DFT results

Compound	Symmetry	Case	Method	Result
Li-Ag-Sn compound Li$_2$AgSn	Fm$\bar{3}$m, #225	(110)-oriented surface, thickness t = 6.7 Å	DFT (LDA)	surface energy γ 0.8 J/m2
mullite-type Bi$_2$Al$_4$O$_9$	-	V$_{\mathrm{O}}^{0}$ (site 3 of 4), 30-site supercell	HSEsol	calculated largest energy gap near the Fermi level 2.304 eV; calculated energy gap between occupied and unoccupied states 2.304 eV
protactinium pentachloride (PaCl$_5$)	C2/c, #15	Hf$_{\mathrm{Pa}}$, with 25% hafnium	HSEsol	calculated largest energy gap near the Fermi level 2.668 eV; calculated energy gap between occupied and unoccupied states 0.780 eV; total spin moment per cell 1 Bohr magnetons; maximum atom-resolved spin moment 0.486 Bohr magnetons
TiTaGe$_2$Si$_2$	F222, #22	(110)-oriented surface, thickness t = 8.5 Å	DFT (LDA)	DOS near E$_F$ (about ±0.2 eV) 0.638 states/eV per atom